DFT results

crystal, system, method, remark, result
"hydroxylated (101) surface of α-cristobalite SiO2, 4.9 OH nm⁻², all single silanols", "reaction O-H* + SiH2I2 → O-SiH2I* + HI (first ligand exchange), 1.63 nm² surface cell", transition-state theory on ωB97M-V//r²SCAN+rVV10 with a CCSD(T) cluster correction, r2SCAN+rVV10 missed its lab check on barriers, log10(k/s⁻¹) from the adsorbed state at 300 °C 4.5; log10(k/s⁻¹) from the adsorbed state at 400 °C 5.6
amorphous InGaZnO4 of low density (5.24 g/cm³), "O atom (bonded to 1 In and 2 Ga; 3.45 Å from the defect) at an O vacancy (charge 0; the missing O was bonded to 1 In and 2 Zn; nearest metals Zn at 1.6 Å, In at 1.8 Å, Zn at 2.1 Å, Zn at 3.8 Å and In at 4.0 Å)", LAK on r²SCAN geometries, such values missed their lab check; a learned potential made the glass, ¹⁷O quadrupolar coupling constant C_Q -5.03 MHz